Calculated properties

AuGeSe (Pca21)
functional: DFT (r2SCAN)
single-crystal elastic constant C11: 132 GPa
single-crystal elastic constant C12: 61.7 GPa
single-crystal elastic constant C13: 64.0 GPa
single-crystal elastic constant C22: 123 GPa
single-crystal elastic constant C23: 68.6 GPa
single-crystal elastic constant C33: 114 GPa

Co-Au-Zn compound CoAu2Zn5 (I4/mmm)
functional: DFT (r2SCAN)
single-crystal elastic constant C11: 203 GPa
single-crystal elastic constant C12: 54.3 GPa
single-crystal elastic constant C13: 116 GPa
single-crystal elastic constant C33: 139 GPa
single-crystal elastic constant C44: 70.2 GPa
single-crystal elastic constant C66: 14.3 GPa

K4CoMo4O15 (potassium cobalt molybdenum oxide) (P-1)
functional: r²SCAN+U
single-crystal elastic constant C44: 24.0 GPa
single-crystal elastic constant C55: 16.7 GPa
single-crystal elastic constant C66: 16.6 GPa
single-crystal elastic constant C14: 0.1 GPa
single-crystal elastic constant C15: -0.1 GPa
single-crystal elastic constant C16: 0.2 GPa

YScSi (yttrium scandium silicide) (I4/mmm)
functional: DFT (r2SCAN)
single-crystal elastic constant C11: 132 GPa
single-crystal elastic constant C12: 48.8 GPa
single-crystal elastic constant C13: 38.6 GPa
single-crystal elastic constant C33: 183 GPa
single-crystal elastic constant C44: 52.6 GPa
single-crystal elastic constant C66: 71.8 GPa